First-principles data

intermediate in the aqueous oxidation of the Si-Si bond of SiH2(OH)-SiH2OH (a cluster model of silicon) by HO2⁻, 3 further explicit waters, etchant at 1 mol/L, multistep oxidation; at this point: adduct by ωB97M-V/SMD//B3LYP-D4 -> Si-Si Wiberg bond order (bond to the leaving group) 0.91, intrinsic atomic orbital charge on the central Si 0.84 e, intrinsic atomic orbital charge on the leaving Si 0.75 e
InGaZnO₄ in the amorphous phase, O atom (bonded to 1 In, 1 Ga and 2 Zn; 3.11 Å from the defect) at interstitial H (charge -1; as a hydroxyl; nearest metals Ga at 2.2 Å, Zn at 2.4 Å, Ga at 2.4 Å, In at 2.9 Å and Ga at 3.0 Å) by r2SCAN (remark: such values missed their lab check; a learned potential made the glass; metals trap two of the electrons, and in HSE06 such forms are almost never as stable as charge +1; includes a lasting rearrangement of the glass; the sign means little, as η is near 1) -> quadrupole coupling C_Q of ¹⁷O -2.61 MHz, field-gradient asymmetry η 0.91
BF₂(ads) → BF(ads) + F(ads) on the Mo(321) surface by harmonic transition-state theory on r²SCAN+rVV10//rev-vdW-DF2 (remark: the same calculation in rev-vdW-DF2 missed its lab check on barriers) -> log10 of the forward rate constant in s⁻¹ (200 °C) 12.2, log10 of the forward rate constant in s⁻¹ (300 °C) 12.2, log10 of the forward rate constant in s⁻¹ (400 °C) 12.3, log10 of the backward rate constant in s⁻¹ (300 °C, per site at unit coverages) 0.9
helium–lutetium neutral-atom pair in isolation, lowest electronic state found, relative to the separate atoms by scalar-relativistic LDA (remark: not checked against measurements) -> interaction energy (0.8 Å apart) 50.80 eV, interaction energy (0.9 Å apart) 32.95 eV, interaction energy (1 Å apart) 21.66 eV, interaction energy (1.1 Å apart) 14.24 eV, interaction energy (1.2 Å apart) 9.307 eV, interaction energy (1.3 Å apart) 6.032 eV
α-cristobalite SiO₂(101) surface with a single-silanol density of 4.9 nm⁻², reaction O-GaMe2* + H2O + H2O → O-GaMe(OH)* + CH4 + H2O (co-reactant's ligand exchange; following O-H* + GaMe3 → O-GaMe2* + CH4; the grafted Ga is bonded to one O and one OH of the surface), 1.63 nm² cell by rev-vdW-DF2//r²SCAN+rVV10 (remark: r2SCAN+rVV10 missed its lab check on barriers) -> activation barrier (from the adsorbed state) 1.18 eV, transition-state energy (relative to the separated reactants) -0.30 eV, reverse barrier (from the adsorbed products) 1.73 eV
gaseous As(NMe2)2⁻, singlet, anion of: bis(dimethylamido)arsenic by ωB97X-D3(BJ) -> As-N distance (center to ligand) 1.908 Å, N-As-N angle 103 degrees
amorphous InZnO_x (In/Zn = 1/1), Zn atom (bonded to 4 O; 3.26 Å from the defect) at an O vacancy (charge +2; the missing O was bonded to 1 In and 3 Zn; nearest metals Zn at 1.9 Å, In at 2.1 Å, Zn at 2.2 Å, Zn at 3.1 Å and Zn at 3.2 Å) by r2SCAN (remark: such values missed their lab check; a learned potential made the glass) -> quadrupole coupling C_Q of ⁶⁷Zn -22.1 MHz, field-gradient asymmetry η 0.83
β-Si3N4 (space group P63/m), Au on Si's site, in its lowest form at each charge by r2SCAN (remark: the spin is unsure; not checked against measurements) -> lowest principal value of the elastic dipole (positive if it expands the crystal) (charge -1, Fermi level at the valence band top) 7.8 eV, middle principal value of the elastic dipole (positive if it expands the crystal) (charge -1, Fermi level at the valence band top) 19.2 eV, highest principal value of the elastic dipole (positive if it expands the crystal) (charge -1, Fermi level at the valence band top) 26.5 eV
the gas-phase dissociative electron attachment e⁻ + GaH3(NMe3) → GaH2(NMe3)⁻ + H by CCSD(T)//ωB97X-D3(BJ) (remark: not checked against measurements) -> thermochemical threshold energy at 0 K 3.11 eV
hydroxylated α-Al₂O₃ substrate, (0001) face, bridging OH site density 15.3 nm⁻², reaction (O)2AlCl* + H2O → (O)2Al(OH)* + HCl (co-reactant's ligand exchange; following O-H* + AlCl3 → O-AlCl2* + HCl and then O-H* + O-AlCl2* → (O)2AlCl* + HCl; the grafted Al is bonded to two O and one OH of the surface), 1.37 nm² cell by RPBE//r²SCAN+rVV10 (remark: not checked against measurements) -> adsorption energy before reaction (negative if bound) -0.27 eV, reaction energy (from the separated reactants to the separated products) 0.51 eV, reaction energy (from the separated reactants to the adsorbed products, before desorption) 0.18 eV, desorption energy of the gaseous product 0.33 eV
monoclinic (P21/c) Hf0.5Zr0.5O2 with Ce on 6.25% of the cation sites, clamped to the polar phase's (001) plane at +2% biaxial strain, in its own lowest orientation, one quasi-random Hf15Zr15Ce2O64 cell by r2SCAN (remark: not checked against measurements) -> energy relative to the polar Pca21 film -73.2 meV per formula unit
ZnSe (space group F4̄3m, No. 216), (111) CTB, a rotation twin, under 3% compressive strain along the plane's normal, counting the work against that constant stress by r2SCAN (remark: not checked against measurements) -> fault energy 14.3 mJ/m²